When Al5AsSb4 (space group R3m) (at 3 GPa) is calculated with r2SCAN (remark: without LO-TO splitting), the highest Γ-point phonon frequency is 377 cm-1.

We ran LDA on tetragonal Al2ZnLaSi (space group I4mm, tetragonal) and found that its density of electronic states g(E) within roughly 0.2 eV on either side of the Fermi level is 0.496 states/eV per atom.

When trigonal Sn6STe5 (space group P-3m1, trigonal) is calculated with r2SCAN, the atomic volume is 30.9 A^3/atom.

We ran PET-OMAD-S (machine-learned potential) on cubic InScLiCa (space group F-43m, cubic) (remark: without LO-TO splitting) and found that its highest Γ-point phonon frequency is 266 cm-1.

When hexagonal ZnMgO2 (space group P63mc, hexagonal) is calculated with PET-MAD-S 1.6 (machine-learned potential), the average κ_L at 300 K is 38.10 W/mK, the κ_L perpendicular to c at 300 K is 45.07 W/mK, the c-axis lattice thermal conductivity at 300 K is 24.18 W/mK and the average lattice thermal conductivity of the isotopically pure crystal at 300 K is 41.64 W/mK.

When NbWAl (space group Cmcm) is calculated with PBEsol, the bulk modulus is 200 GPa.

When rhombohedral Al3ZnSc2 (space group R-3m, rhombohedral) is calculated with PBEsol (remark: without LO-TO splitting), the highest Γ-point phonon frequency is 453 cm-1.

We ran PBEsol on rhombohedral BiAuS2 (space group R-3m, rhombohedral) and found that its atomic volume is 28.1 A^3/atom.

When tetragonal AlW (space group P4/nmm, tetragonal) is calculated with r2SCAN, the single-crystal elastic constant C13 is 137.7 GPa, the single-crystal elastic constant C33 is 317.2 GPa, the single-crystal elastic constant C44 is 150.2 GPa, the VRH Poisson's ratio is 0.248, the aggregate compressional wave velocity V_P is 5.620 km/s and the shear sound speed (polycrystalline) is 3.251 km/s.

When tetragonal InZnNi2Pt2Sc2 (space group P-4m2, tetragonal) is calculated with r2SCAN, the crystallographic density D_x is 10.35 g/cm3, the mean nearest-neighbor separation is 2.702 Å, the cell length a is 4.466 Å, the c-axis lattice parameter is 6.254 Å, the avg. distance from Zn to its 12 NNs is 2.834 Å and the avg. distance from In to its 12 NNs is 2.896 Å.

We ran AM05 on AgInGa (space group Ima2) (on the lattice of AgInSn) and found that its density of electronic states g(E) within roughly 0.2 eV on either side of the Fermi level is 0.428 states/eV per atom.

We ran SCAN on cubic cadmium(II) oxide (CdO) (space group Fm-3m, cubic) ((001)-plane biaxial strain: +2.4%) and found that its density of electronic states g(E) within roughly 0.2 eV on either side of the Fermi level is 0.076 states/eV per atom, its total energy per atom referenced to zero strain is 8.826 meV per atom and its mean biaxial stress (tension positive) is 4.298 GPa.